Simulation summary

double perovskite strontium yttrium tantalate / r²SCAN with HSE06's edges / Schottky barrier for electrons against Al(001) by r2SCAN with HSE06's edges 1.14 eV / Schottky barrier for holes against Al(001) by r2SCAN with HSE06's edges 4.36 eV
barium yttrium tantalate (Ba2YTaO6) (I4/m, No. 87) / r²SCAN with HSE06's edges / Schottky barrier for electrons against Al(001) by r2SCAN with HSE06's edges 1.76 eV / Schottky barrier for holes against Al(001) by r2SCAN with HSE06's edges 3.32 eV